Computed values

Fe78B13Co9 glass; r²SCAN (remark: a learned potential made the glass; some cells are partly ordered); harmonic vibrational heat capacity per unit mass at 100 K 0.236 kJ/(kg K); harmonic vibrational heat capacity per unit mass at 150 K 0.330 kJ/(kg K); harmonic vibrational heat capacity per unit mass at 200 K 0.384 kJ/(kg K); harmonic vibrational heat capacity per unit mass at 250 K 0.417 kJ/(kg K); harmonic vibrational heat capacity per unit mass at 300 K 0.437 kJ/(kg K); harmonic vibrational heat capacity per unit mass at 400 K 0.460 kJ/(kg K)
amorphous ZnO-Al2O3-SnO2-In2O3 (molar ratio 43.3:16.6:29.3:10.8); r2SCAN+rVV10 (remark: a learned potential made the glass); mass density 5.500 g/cc; elastic modulus (E) 114.663 GPa; average number of nearest neighbors per cation 4.931; mean nearest-neighbour bond distance 1.998 Å; per-atom formation energy -2.083 eV/atom
amorphous In2O3-HfO2-ZrO2 (molar ratio 48.1:35.6:16.3); r2SCAN+rVV10 (remark: a learned potential made the glass); harmonic vibrational heat capacity per unit mass at 500 K 0.392 kJ/(kg K); harmonic vibrational heat capacity per unit mass at 600 K 0.403 kJ/(kg K)
W68Zr32 glass; r²SCAN (remark: a learned potential made the glass; this method failed its lab check); thermal conductivity at 300 K 5.37 W/m·K; thermal conductivity due to electrons at 300 K 4.83 W/m·K; vibrational thermal conductivity κ_vib (300 K) 0.54 W/m·K